Relaxed structures from a DFT study of an ordered monolayer of the phosphonic acid C6H7O3P (R-PO(OH)2 → RPO3* + H2, R = phenyl) on bare RuAl(110)

They can include metastable forms, forms that only their symmetry keeps from distorting, and reference structures, such as a clean host or a free molecule. Many lattices were held, and may come from another functional. Learned potentials proposed many of the starting structures, and made any amorphous part.

A slab (16 Al, 12 C, 10 H, 6 O, 2 P and 16 Ru atoms), relaxed in rev-vdW-DF2 with the first 16 atoms held:
62
Lattice="2.9768 8.4196 0 -5.9535 0 0 0 0 30" pbc="T T F"
Al -4.465 0 1
Al -1.488 0 1
Ru -2.977 2.105 1
Ru 0 2.105 1
Al -1.488 4.21 1
Al 1.488 4.21 1
Ru -2.977 6.315 1
Ru 0 6.315 1
Ru -2.977 0 3.105
Ru 0 0 3.105
Al -4.465 2.105 3.105
Al -1.488 2.105 3.105
Ru -2.977 4.21 3.105
Ru 0 4.21 3.105
Al -1.488 6.315 3.105
Al 1.488 6.315 3.105
Al -4.485 0.001 5.142
Al -1.451 0 5.188
Ru -2.969 2.118 5.238
Al -1.491 4.211 5.166
Al 1.488 4.207 5.167
Ru 0.006 6.3 5.235
Ru -0.012 2.111 5.288
Ru -2.987 6.308 5.285
Ru -2.996 0.001 7.132
Ru -2.972 4.213 7.265
Ru 0.002 4.204 7.264
Ru -2.855 8.416 7.277
Al -4.412 2.149 7.36
Al -1.437 6.268 7.365
Al 1.412 6.363 7.433
Al -1.561 2.053 7.454
O -4.952 1.549 9.023
O -2.009 6.889 9.012
O -1.462 1.873 9.316
O 1.484 6.554 9.292
O 0.077 3.917 9.387
O -2.895 4.52 9.388
P -0.087 2.436 9.763
P -3.101 5.996 9.755
H -3.794 1.395 11.258
C 0.165 2.198 11.513
H -0.897 5.419 11.502
C -2.897 6.255 11.507
H 1.112 7.159 11.777
C -4.565 1.689 11.976
H -1.792 2.957 12.047
C -1.691 5.865 12.111
C 2.037 6.844 12.267
C -0.839 2.569 12.418
C -4.352 1.561 13.349
C -1.519 6.046 13.483
C 2.221 7.025 13.638
H -3.404 1.156 13.712
C -0.611 2.445 13.789
H -0.586 5.731 13.956
C -2.54 6.621 14.245
H 1.433 7.49 14.235
C 0.608 1.945 14.253
H -1.388 2.747 14.495
H -5.172 1.846 15.327
H -2.402 6.764 15.32

A slab (16 Al, 12 C, 10 H, 6 O, 2 P and 16 Ru atoms), relaxed in rev-vdW-DF2 with the first 16 atoms held:
62
Lattice="5.9535 0 0 0 8.4196 0 0 0 30" pbc="T T F"
Al 1.488 0 1
Al 4.465 0 1
Ru 0 2.105 1
Ru 2.977 2.105 1
Al 1.488 4.21 1
Al 4.465 4.21 1
Ru 0 6.315 1
Ru 2.977 6.315 1
Ru 0 0 3.105
Ru 2.977 0 3.105
Al 1.488 2.105 3.105
Al 4.465 2.105 3.105
Ru 0 4.21 3.105
Ru 2.977 4.21 3.105
Al 1.488 6.315 3.105
Al 4.465 6.315 3.105
Ru 2.972 2.111 5.244
Ru 5.948 2.086 5.238
Al 1.475 4.199 5.177
Al 4.487 4.203 5.196
Ru 2.972 6.296 5.241
Ru 5.949 6.319 5.248
Al 1.507 8.412 5.194
Al 4.455 8.409 5.177
Ru 0.017 0.018 7.275
Ru 3.051 0.048 7.264
Al 1.424 2.103 7.327
Al 4.513 2.193 7.337
Ru 2.992 4.227 7.27
Ru 0.077 4.259 7.275
Al 4.403 6.313 7.332
Al 1.537 6.402 7.344
O 3.72 1.484 8.921
O 0.741 5.695 8.925
O 1.315 2.242 9.193
O 4.297 6.443 9.197
O 3.216 3.92 9.417
O 0.254 8.132 9.429
P 2.757 2.491 9.704
P 5.732 6.71 9.713
H 4.744 0.984 11.172
C 2.879 2.058 11.431
H 4.016 5.116 11.38
C 5.828 6.296 11.444
H 1.719 7.393 11.768
C 3.972 1.3 11.881
H 1.02 3.046 11.964
C 4.843 5.468 12.005
C 0.956 6.749 12.216
C 1.875 2.465 12.324
C 4.052 0.944 13.229
C 4.943 5.097 13.348
H 4.895 0.34 13.577
C 1.046 6.37 13.556
C 1.969 2.108 13.669
H 4.179 4.447 13.785
C 3.053 1.346 14.12
C 0.065 5.546 14.119
H 1.889 6.718 14.158
H 1.185 2.418 14.365
H 3.114 1.059 15.173
H 0.143 5.252 15.169

A slab (16 Al, 12 C, 10 H, 6 O, 2 P and 16 Ru atoms), relaxed in rev-vdW-DF2 with the first 16 atoms held:
62
Lattice="5.9535 0 0 0 8.4196 0 0 0 30" pbc="T T F"
Al 1.488 0 1
Al 4.465 0 1
Ru 0 2.105 1
Ru 2.977 2.105 1
Al 1.488 4.21 1
Al 4.465 4.21 1
Ru 0 6.315 1
Ru 2.977 6.315 1
Ru 0 0 3.105
Ru 2.977 0 3.105
Al 1.488 2.105 3.105
Al 4.465 2.105 3.105
Ru 0 4.21 3.105
Ru 2.977 4.21 3.105
Al 1.488 6.315 3.105
Al 4.465 6.315 3.105
Al 1.498 0 5.126
Al 4.462 -0.001 5.143
Al 1.484 4.21 5.143
Al 4.476 4.21 5.126
Ru 2.971 2.105 5.291
Ru 5.947 2.105 5.291
Ru 2.97 6.315 5.297
Ru 5.947 6.314 5.297
Ru 0.042 0.004 7.186
Ru 2.982 0.002 7.166
Ru 0.005 4.207 7.167
Ru 3.019 4.204 7.185
Al 1.463 2.105 7.531
Al 4.44 2.103 7.531
Al 1.465 6.317 7.529
Al 4.441 6.311 7.529
O 3.821 1.258 9.152
O 0.847 2.948 9.153
O 0.891 5.525 9.179
O 3.867 7.101 9.18
O 0.102 0.022 9.359
O 3.08 4.186 9.359
P 1.593 4.223 9.722
P 4.568 8.404 9.722
H 5.46 5.352 11.392
H 2.484 7.273 11.394
C 1.356 4.223 11.492
C 4.333 8.403 11.492
H 0.185 1.118 11.879
H 3.162 3.089 11.88
C 0.227 4.85 12.045
C 3.206 7.774 12.046
C 5.262 0.633 12.319
C 2.284 3.573 12.319
C 0.034 4.83 13.426
C 3.016 7.791 13.428
C 5.063 0.646 13.7
C 2.082 3.556 13.7
H 5.111 5.323 13.855
H 2.141 7.296 13.858
C 3.944 0.016 14.253
H 5.788 1.151 14.344
H 2.806 3.05 14.344
C 0.961 4.185 14.252
H 3.794 0.024 15.336
H 0.81 4.174 15.335

A slab (20 Al, 12 C, 10 H, 6 O, 2 P and 20 Ru atoms), relaxed in rev-vdW-DF2 with the first 20 atoms held:
70
Lattice="2.9768 8.4196 0 -5.9535 4.2098 0 0 0 30" pbc="T T F"
Ru -2.977 2.105 1
Ru 0 2.105 1
Al -4.465 4.21 1
Al -1.488 4.21 1
Al 1.488 4.21 1
Ru -2.977 6.315 1
Ru 0 6.315 1
Al -1.488 8.42 1
Al 1.488 8.42 1
Ru -2.977 10.524 1
Ru 0 0 3.105
Al -1.488 2.105 3.105
Ru -2.977 4.21 3.105
Ru 0 4.21 3.105
Al -4.465 6.315 3.105
Al -1.488 6.315 3.105
Al 1.488 6.315 3.105
Ru -2.977 8.42 3.105
Ru 0 8.42 3.105
Al -1.488 10.524 3.105
Ru -2.967 2.114 5.214
Al -4.494 4.207 5.162
Al -1.443 4.218 5.193
Al 1.443 4.2 5.193
Ru -2.977 6.314 5.228
Al -1.46 8.421 5.162
Al 1.488 8.419 5.233
Ru -2.987 10.514 5.214
Ru -0.011 2.09 5.271
Ru 0.011 6.328 5.27
Ru -2.999 4.14 7.175
Ru -2.953 8.493 7.175
Al -4.389 6.33 7.342
Al -1.563 6.302 7.337
Al -1.488 10.526 7.303
Al -1.485 2.069 7.379
Ru 0 4.21 7.361
Al 1.483 6.352 7.38
Ru -0.043 8.484 7.35
Ru -2.936 12.566 7.35
O -0.857 2.712 9.029
O 0.852 5.705 9.029
O -1.604 6.17 9.202
O -4.356 6.455 9.211
O -0.066 0.311 9.461
O 0.058 8.105 9.465
P 0.221 1.787 9.756
P -0.229 6.627 9.755
C 0.13 2.08 11.512
C -0.158 6.323 11.51
H -2.106 5.392 11.595
H -3.877 7.221 11.635
H 1.819 7.191 11.7
H 1.128 9.629 11.663
C -1.014 1.658 12.208
C -1.24 5.726 12.171
C 0.975 6.736 12.228
C -4.752 6.88 12.195
C -1.066 1.802 13.594
C -1.2 5.575 13.557
C 1.006 6.578 13.613
C -4.813 7.015 13.582
H -1.95 1.464 14.139
H -2.044 5.112 14.075
H -3.978 7.474 14.117
H 1.882 6.909 14.176
C 0.014 2.366 14.28
C -0.084 6.007 14.277
H -0.029 2.473 15.367
H -0.057 5.888 15.363

A slab (20 Al, 12 C, 10 H, 6 O, 2 P and 20 Ru atoms), relaxed in rev-vdW-DF2 with the first 20 atoms held:
70
Lattice="-8.9303 8.4196 0 -2.9768 -4.2098 0 0 0 30" pbc="T T F"
Ru -2.977 -2.105 1
Al -4.465 0 1
Al -1.488 0 1
Ru -8.93 2.105 1
Ru -5.954 2.105 1
Ru -2.977 2.105 1
Al -10.419 4.21 1
Al -7.442 4.21 1
Al -4.465 4.21 1
Ru -8.93 6.315 1
Al -4.465 -2.105 3.105
Al -1.488 -2.105 3.105
Ru -5.954 0 3.105
Ru -2.977 0 3.105
Ru 0 0 3.105
Al -7.442 2.105 3.105
Al -4.465 2.105 3.105
Ru -8.93 4.21 3.105
Ru -5.954 4.21 3.105
Al -7.442 6.315 3.105
Al -10.424 4.23 5.148
Ru -2.983 -2.098 5.214
Al -4.456 -0.003 5.192
Al -1.49 -0.007 5.181
Ru -5.948 2.079 5.234
Ru -2.954 2.111 5.243
Al -7.435 4.2 5.231
Al -4.503 4.202 5.232
Ru -8.913 6.31 5.216
Ru -8.963 2.117 5.258
Al -7.432 2.047 7.212
Ru -8.899 8.389 7.232
Al -1.514 -2.018 7.291
Ru -5.952 -0.029 7.319
Ru -3.008 0.027 7.275
Al -4.495 2.159 7.279
Ru -9.023 4.343 7.294
Al -4.342 -2.137 7.395
Ru -6.042 4.213 7.382
Al -7.445 6.352 7.438
O -3.825 1.431 8.901
O -7.041 2.479 9.003
O -6.425 5.798 8.996
O -4.373 -2.188 9.296
O -6.19 -0.382 9.427
O -8.996 4.084 9.466
P -2.84 2.37 9.732
P -8.453 2.681 9.678
H -5.227 4.368 11.112
H -5.148 1.358 11.164
C -8.358 2.3 11.418
C -3.086 1.974 11.455
C -8.248 0.968 11.847
C -4.342 1.518 11.888
H -4.034 -1.729 12.017
H -8.5 4.377 11.998
C -8.41 3.346 12.35
C -5.012 -2.069 12.368
C -4.539 1.24 13.242
C -5.223 4.899 13.212
H -5.146 3.862 13.547
H -5.512 0.877 13.578
C -2.245 1.862 13.719
C -8.355 3.057 13.714
C -8.254 1.732 14.143
C -3.495 1.414 14.155
H -4.404 -2.217 14.431
H -8.393 3.871 14.441
H -3.655 1.192 15.213
H -8.217 1.507 15.212

A slab (20 Al, 12 C, 10 H, 6 O, 2 P and 20 Ru atoms), relaxed in rev-vdW-DF2 with the first 20 atoms held:
70
Lattice="2.9768 8.4196 0 -5.9535 4.2098 0 0 0 30" pbc="T T F"
Ru -2.977 2.105 1
Ru 0 2.105 1
Al -4.465 4.21 1
Al -1.488 4.21 1
Al 1.488 4.21 1
Ru -2.977 6.315 1
Ru 0 6.315 1
Al -1.488 8.42 1
Al 1.488 8.42 1
Ru -2.977 10.524 1
Ru 0 0 3.105
Al -1.488 2.105 3.105
Ru -2.977 4.21 3.105
Ru 0 4.21 3.105
Al -4.465 6.315 3.105
Al -1.488 6.315 3.105
Al 1.488 6.315 3.105
Ru -2.977 8.42 3.105
Ru 0 8.42 3.105
Al -1.488 10.524 3.105
Ru -0.012 2.124 5.218
Al -4.453 4.203 5.16
Al -1.515 4.214 5.209
Ru -2.973 6.317 5.197
Al -4.432 8.414 5.203
Al -1.506 8.406 5.166
Al 1.485 8.414 5.174
Ru 0.022 6.304 5.267
Ru -2.986 10.509 5.255
Ru 0.009 10.504 5.29
Ru 0.016 0.069 7.19
Ru -3.072 4.237 7.297
Ru 0.052 4.257 7.288
Al -1.538 6.231 7.31
Al -4.46 6.333 7.268
Ru -0.067 8.356 7.271
Al -1.415 2.168 7.432
Ru -2.949 8.335 7.366
Al -1.543 10.497 7.363
Al 1.55 6.395 7.472
O -0.894 11.089 9.005
O -1.454 2.072 9.276
O 1.697 6.414 9.306
O 0.211 4.348 9.372
O -0.238 8.642 9.379
O -3.173 8.325 9.471
P 0.109 10.085 9.752
P 1.548 4.967 9.867
H -1.512 3.524 11.477
C -0.025 10.369 11.502
H 0.945 7.178 11.637
C 1.435 5.074 11.65
H -1.527 8.84 11.793
H -4.068 7.185 11.951
C -2.225 2.962 12.088
C 1.091 6.29 12.257
C -0.934 9.626 12.268
C -4.334 8.131 12.43
C -2.368 3.229 13.449
C 0.937 6.352 13.643
C -1.069 9.904 13.628
C -4.489 8.202 13.814
H -1.76 4.011 13.912
H 0.671 7.302 14.114
C -3.279 2.495 14.215
H -1.786 9.337 14.226
C 1.122 5.206 14.42
H -4.348 7.304 14.421
H -3.39 2.711 15.28
H 1.001 5.256 15.505

A slab (20 Al, 12 C, 10 H, 6 O, 2 P and 20 Ru atoms), relaxed in rev-vdW-DF2 with the first 20 atoms held:
70
Lattice="-8.9303 8.4196 0 -2.9768 -4.2098 0 0 0 30" pbc="T T F"
Ru -2.977 -2.105 1
Al -4.465 0 1
Al -1.488 0 1
Ru -8.93 2.105 1
Ru -5.954 2.105 1
Ru -2.977 2.105 1
Al -10.419 4.21 1
Al -7.442 4.21 1
Al -4.465 4.21 1
Ru -8.93 6.315 1
Al -4.465 -2.105 3.105
Al -1.488 -2.105 3.105
Ru -5.954 0 3.105
Ru -2.977 0 3.105
Ru 0 0 3.105
Al -7.442 2.105 3.105
Al -4.465 2.105 3.105
Ru -8.93 4.21 3.105
Ru -5.954 4.21 3.105
Al -7.442 6.315 3.105
Al -7.501 4.169 5.095
Ru -2.908 -2.101 5.224
Al -7.433 0.001 5.205
Al -4.469 -0.001 5.22
Al -1.475 0.019 5.16
Ru -2.959 2.113 5.222
Al -10.422 4.164 5.187
Ru -8.953 2.044 5.259
Ru -5.939 2.1 5.337
Ru -8.986 6.309 5.262
Ru -3.032 -4.033 7.246
Ru -6.273 4.264 7.241
Ru -4.368 -1.859 7.295
Ru -2.894 0.097 7.327
Al -4.315 2.147 7.304
Ru -8.876 4.312 7.26
Al -7.463 6.528 7.389
Al -7.509 1.975 7.466
Al -10.376 6.36 7.805
O -4.897 3.238 8.662
O -6.789 1.262 9.055
O -1.213 -1.649 9.618
Al -4.791 -2.198 9.731
P -7.126 -0.082 9.731
H -7.066 4.007 9.899
O -5.913 -0.852 10.257
O -2.477 0.462 10.366
P -2.135 -1.019 10.682
O -3.432 -1.832 10.863
C -6.667 4.239 10.893
C -5.283 4.36 11.092
H -11.274 3.72 11.325
H -8.617 4.321 11.791
C -7.542 4.41 11.963
C -1.257 -1.02 12.244
C -8.829 7.755 12.265
C -7.759 0.449 12.368
H -6.681 0.537 12.525
C -7.042 4.698 13.235
H -2.991 -1.552 13.419
C -1.938 -1.262 13.445
C -5.665 4.828 13.435
C -11.144 3.673 13.485
H -10.088 3.948 13.504
H -7.729 4.837 14.074
H -8.251 0.849 14.429
C -1.266 -1.137 14.662
C -8.849 7.653 14.682
H -1.798 -1.327 15.597
H -8.326 7.759 15.636

A slab (20 Al and 20 Ru atoms), relaxed in rev-vdW-DF2 with the first 20 atoms held:
40
Lattice="-8.9303 8.4196 0 -2.9768 -4.2098 0 0 0 30" pbc="T T F"
Ru -2.977 -2.105 1
Al -4.465 0 1
Al -1.488 0 1
Ru -8.93 2.105 1
Ru -5.954 2.105 1
Ru -2.977 2.105 1
Al -10.419 4.21 1
Al -7.442 4.21 1
Al -4.465 4.21 1
Ru -8.93 6.315 1
Al -4.465 -2.105 3.105
Al -1.488 -2.105 3.105
Ru -5.954 0 3.105
Ru -2.977 0 3.105
Ru 0 0 3.105
Al -7.442 2.105 3.105
Al -4.465 2.105 3.105
Ru -8.93 4.21 3.105
Ru -5.954 4.21 3.105
Al -7.442 6.315 3.105
Ru -2.979 -2.068 5.245
Al -4.509 0.013 5.21
Al -1.469 0.021 5.218
Al -7.396 0.056 5.201
Ru -8.939 2.095 5.201
Ru -2.964 2.095 5.232
Al -10.414 4.208 5.18
Al -7.488 4.22 5.185
Ru -8.959 6.324 5.226
Ru -5.909 2.162 5.272
Ru -6.013 4.133 7.243
Ru -3.054 0.002 7.34
Al -7.533 2.055 7.331
Ru -11.858 4.207 7.296
Ru -8.976 4.202 7.313
Al -1.514 -2.092 7.404
Ru -4.479 -1.939 7.358
Al -4.231 2.328 7.385
Al -7.454 6.271 7.356
Al -1.414 0.47 9.148
